Calculated properties

In3AlSb3As in Pmm2 by r²SCAN+SOC -> In$_{3}$AlAs$_{4}$–In$_{3}$AlSb$_{4}$ mixing energy (Pmm2 endmembers as reference) 17.18 meV atom⁻¹